Simulation summary

Compound, Space group, Functional, Remark, Formation energy [eV atom⁻¹]
PdPt5Ag2, P2/m, DFT-LDA, doubtful: it includes the strain energy of another functional's geometry, 0.00
TiW6Ga, Amm2, optB88-vdW, -, 0.03